Computed values

Au9CuAg2 (Cmmm)
functional: DFT (r2SCAN)
remark: doubtful
cell parameter a: 4.018 Å
length of lattice vector b: 12.33 Å
distance from copper to the furthest atom in its first coordination sphere: 2.856 Å

CH2ClI (Pna21), at 4 GPa
functional: HSE06+D3(BJ)
theoretical direct band gap: 4.015 eV
directional harmonic mean hole mass ⟨1/m_h*⟩⁻¹: 1.272 m0

TlInCl6 (C2), -2.4% biaxial strain in the (001) plane
functional: r2SCAN+D3(BJ)
conduction-band effective mass: 0.84 m0

YSe5 (Cmcm)
functional: optB88-vdW
mean density of states in a window of roughly ±0.4 eV centred on E_F: 0.494 states/eV per atom

CuCl2, sheet, +1.2% uniaxial strain in its plane, at right angles to a shortest lattice vector
functional: r2SCAN+D4
E_vac − E_VBM: 7.11 eV

ScNbCo4 (F-43m)
functional: TM
heat of formation: -0.19 eV atom⁻¹

GeN (Pnnm)
functional: GW (G0W0 from r2SCAN)
remark: doubtful: the result may owe much to the strain of another method's geometry
theoretical E_gap: 2.19 eV

Li2HfF6 (P-31m), at 6 GPa
functional: G0W0+BSE
E_b^exc of the direct-exciton ground state: 3.100 eV
lowest optically allowed excitonic transition energy: 10.00 eV
index of refraction n at a wavelength of 589 nm accounting for electron-hole attraction: 1.500

Mg2ScNi9 (R-3m), +2% biaxial strain in the (0001) plane
functional: PET-OMat-S (machine-learned potential)
strain energy per atom: 8.510 meV/atom
⟨σ_∥⟩ (tension positive): 5.085 GPa

Sc4C (Cmce)
functional: DFT (r2SCAN)
ρ: 3.074 g/cc
mean NN distance: 2.277 Å
cell parameter a: 6.560 Å
length of lattice vector b: 11.55 Å
cell length c: 5.472 Å
average distance from the C site to its 6 nearest neighbors: 2.295 Å

Sr2AgMg (P21/m)
functional: DFT (r2SCAN)
ρ: 3.588 g/cc
mean NN distance: 3.149 Å
cell parameter a: 6.720 Å
length of lattice vector b: 4.715 Å
cell length c: 9.517 Å
∠(a, c) of the conventional cell: 109.3 deg

tetragonal zircon BiVO4 (I41/amd), +2.4% biaxial strain in the (001) plane
functional: PBE0
theoretical E_gap: 4.71 eV